Within r2SCAN, ordered Mg0.75Cd0.25S [P-43m, #215] is found to have an enthalpy of formation of -1.44 eV per atom.
Within r2SCAN, HfAgAsO [P4/nmm] is found to have a net magnetization of 0.00 μB/atom.
Al7Ge13Si4Te8 [P3m1, #156] was studied in optB86b-vdW, where its theoretical density equals 4.24 g/cc, its signed distance to the hull of all other phases (positive above) equals 95 meV atom⁻¹ and its N(EF) equals 0.09 per eV per atom.
CsLiBeGeP4 [I-4, #82] was studied in r2SCAN+rVV10, where its theoretical density equals 3.16 g/cc, its signed distance to the hull of all other phases (positive above) equals 72 meV atom⁻¹ and its cohesive energy per atom equals 3.50 eV per atom.
NiTi7V7O24(PO4) [P1, #1] was studied in r2SCAN+U (remark: the magnetic order is undecided), where its maximum local magnetic moment equals 1.70 μ_B, its saturation magnetisation μ_0M_s equals 0.18 T and its energy by which FM order is favored over the best competing order equals -1 meV per magnetic atom.
Ca3Cd(O2)4 [R-3, #148] was studied in HSE06, where its net magnetization equals 0.00 μB/atom.
Within r2SCAN+U, NaNi2Al2SbSi2O12 [P-1, #2] is found to have a B0 of 62 GPa.
Ta3Pt [Pm-3n] was studied in r2SCAN, where its enthalpy of formation equals -0.46 eV per atom.
Rh2Pt2AlGe3 [Pm, #6] was studied in r2SCAN, where its theoretical density equals 11.19 g/cc, its cohesive energy per atom equals 5.34 eV per atom and its N(EF) equals 0.28 per eV per atom.
Cu2Ta3S6 [P63/mmc] was studied in r2SCAN, where its enthalpy of formation equals -1.04 eV per atom.
the Cs2SnTe3 (11-1) surface [C2/m, #12] was studied in r2SCAN, where its ionization energy equals 4.52 eV.
FeGaV2O8 [C2/m] was studied in r2SCAN+U, where its theoretical density equals 4.20 g/cc and its signed distance to the hull of all other phases (positive above) equals 8 meV atom⁻¹.